Within r2SCAN+rVV10 with PBEsol's Born charges and ε∞, perovskite SrTiO3 with 1 Bi_Sr and 1 Na_Sr substitutions in 8 formula units (lowest arrangement found, stress-free, space group P1, pseudocubic axes a ≤ b ≤ c, single domain at 0 K and fixed strain) (remark: this method missed its lab check; functionals give different space groups; the cell is polar, so this may be a frozen ferroelectric's response; its force constants are noisier than usual; omits the quantum motion that keeps real SrTiO3 non-polar) is found to have a polarization induced by 1 MV/cm (along b, in the softer sense) of 25.78 μC/cm² and an energy density stored at 1 MV/cm (along b, in the softer sense) of 6.95 J/cm³. An Al atom (bonded to H and 2 C, and to Cl of the surface) of intact adsorbed AlHMe2 on (2×1)-reconstructed Si(100) surface with each dimer atom capped by one Cl (coverage 0.85 per nm²) was studied in r2SCAN ΔSCF on r2SCAN+rVV10 geometries (remark: its lab check passed, but had no case like this; its calibration, in a metal, may not carry over; at best metastable, as a reacted form is lower), where its core-level Al 2p3/2 binding energy (from the vacuum level of the adsorbate-free surface, calibrated to one measured line) equals 78.04 eV. gaseous VF (name: vanadium monofluoride) was studied in binary-encounter-Bethe (BEB) theory on G0W0 levels//ωB97X-D3(BJ) (remark: not checked against measurements), where its peak total electron-impact ionization cross section equals 5.93 Å² and its electron energy at the peak of the ionization cross section equals 88 eV. Within r2SCAN+rVV10, a freestanding HfO2 membrane with (011) faces and 12 cation layers, derived from the polar oIII polymorph (Pca2_1) (polar axis c, bare) (remark: this method missed its lab check; it may have no barrier to the lower form; only metastable) is found to have a change from the bulk in the spacing between cation layers 7 and 8 (counted from the polarization's positive face) of -1.1 %. Within r2SCAN with semicore states, a Ga atom (bonded to 5 O at 1.88 to 2.06 Å) in a-In-Ga-O (cation ratio In:Ga = 1:5) (defect-free, quenched sample 4) (remark: such values missed their lab check; a learned potential made the glass; the sign means little, as η is near 1) is found to have a quadrupole coupling C_Q of ⁷¹Ga of 9.9 MHz. Within r2SCAN meta-GGA, N on Si's site with added H near the interface of SiO2 on Si0.75Ge0.25(001) strained to Si (2.4 Å into the Si0.75Ge0.25 from interface 1) (remark: one site in one model; includes a wider rearrangement of the stack; the same calculation in HSE06 missed its lab check) is found to have a transition level above valence band of Si0.75Ge0.25 (0/-1) of 0.50 eV. Within optB88-vdW//rev-vdW-DF2, the reaction Ru(EtCp)(dmpd)* → Ru(CH3C(CH2)CHC(CH2)CH2)(EtCp)* + H* on Ru(10-15) precovered with 1.2 dmpd per nm² (1.69 nm² cell, dmpd: 2,4-dimethylpentadienyl) (remark: the same calculation in rev-vdW-DF2 missed its lab check on clean surfaces' barriers) is found to have an activation barrier from the adsorbed reactant of 0.78 eV and an energy of the transition state relative to the gas-phase reactant of -1.35 eV. A Ce substitutional on Sr in Aurivillius-phase strontium bismuth tantalate in Cmc21 was studied in DD-RSH-CAM (remark: not checked against measurements), where its emission width at 300 K (electron capture at charge +2) equals 0.75 eV. An O atom (neighbours Ga at 1.85 Å (which has 3 O), Zn at 1.87 Å (4 O), In at 2.05 Å (5 O); 3.52 Å from the defect) at an O vacancy holding one H (charge -1; as H on metal; the missing O was bonded to 1 In, 2 Ga and 1 Zn; nearest metals Zn at 1.9 Å, Ga at 1.9 Å, In at 2.5 Å, Ga at 2.9 Å and Ga at 3.1 Å) in a-InGaZnO4 was studied in HSE06 on r2SCAN geometries (remark: such values missed their lab check; a learned potential made the glass; it may ionize in a larger cell; metals trap two of the electrons, and in HSE06 such forms are almost never as stable as charge +1; includes a lasting rearrangement of the glass; the sign means little, as η is near 1), where its quadrupole coupling C_Q of ¹⁷O equals 4.77 MHz and its field-gradient asymmetry η equals 0.90. A Li substitutional on Ir in IrSi (iridium monosilicide) in Pnma was studied in r2SCAN meta-GGA (remark: not checked against measurements), where its solution energy (against bulk Li and bulk Ir) equals 0.49 eV. Within HSE06 on r2SCAN geometries, an O atom (bonded to 2 In and 1 Ga; 3.37 Å from the defect) at an O vacancy holding one H (charge -1; as H on metal; the missing O was bonded to 2 In and 2 Ga; nearest metals In at 1.8 Å, Ga at 2.0 Å, In at 2.1 Å, Ga at 2.5 Å and Ga at 3.7 Å) in amorphous In-Ga oxide (In:Ga = 1:2) (remark: such values missed their lab check; a learned potential made the glass; metals trap two of the electrons, and in HSE06 such forms are almost never as stable as charge +1) is found to have a quadrupole coupling C_Q of ¹⁷O of 4.58 MHz. AlCpCl2 adsorbed on Al-terminated D023-ZrAl3(110) was studied in RPBE//rev-vdW-DF2 (remark: the same calculation in rev-vdW-DF2 missed its lab check), where its adsorption energy (negative if bound) equals -1.07 eV and its formation energy (against Al(s), CH4(g), HCl(g) and H2(g)) equals 3.35 eV. the surface reaction MoCl5* + SiCl3* → MoCl4* + SiCl4* on the Si-terminated (10-11) surface of hexagonal MoSi2 was studied in RPBE//rev-vdW-DF2 (remark: this method puts whole depositions too far uphill; the surface itself rearranges), where its reaction energy (each species adsorbed separately) equals -0.38 eV. the aqueous cleavage of the Si-C bond of Si(OH)2-CH2 in the ring Si(OH)2CH2(SiH2CH2) (a cluster model of SiC or SiCO) by water (3 further explicit waters, in pure water, direct path with no adduct) was studied in ωB97M-V/C-PCM//B3LYP-D4 (remark: this method missed its lab check; the change with temperature is unreliable), where its log10 of the Eyring rate per bond in s⁻¹ (80 °C, in pure water) equals -7.6 and its log10 of the Eyring rate per bond in s⁻¹ (160 °C, in pure water) equals -5.6. Within r2SCAN meta-GGA, Sc impurity in Au (gold) in Fm-3m (remark: this method missed its lab check on differences between solutes) is found to have an equilibrium activation energy of diffusion by vacancies, from its most stable site of 1.31 eV. Within r2SCAN+rVV10, a loss peak (mostly the symmetric C-H stretch of CH3 bonded to O) in the infrared difference spectrum (after less before, reacting groups only, field normal to the surface, 20 cm-1 line width) of the step OMe* + H* → MeOH (earlier: MeOH dissociates at a bond to H) on pristine Rh(111) (1.0 nm² cell) (remark: such values missed their lab check in r2SCAN+rVV10; the product may have lower forms) is found to have a harmonic wavenumber of 2997 cm-1.